Computed values

α-quartz SiO2 (P3221), Hf on Si's site next to interstitial O, charge 0, atom: O with 1 O at 1.54 Å, 1 Si at 1.69 Å and 1 Hf at 2.14 Å, bonded to the defect's own O
functional: r²SCAN ΔSCF
remark: such values missed their lab check
O 1s BE shift due to initial-state effects, relative to the perfect lattice: 2.42 eV